K2SrPbGe2O7 in P3 by r2SCAN (remark: doubtful: the cell and its end members may not have kept one structure) -> formation energy referenced to the P-3 phases of K2Pb2Ge2O7 and K2Sr2Ge2O7 2.770 meV/atom